When Ca$_2$BiO$_2$(AsO$_4$) (Cmc2$_1$, no. 36) is calculated with r²SCAN+rVV10, the shear modulus is 35 GPa and the Young's modulus is 92 GPa.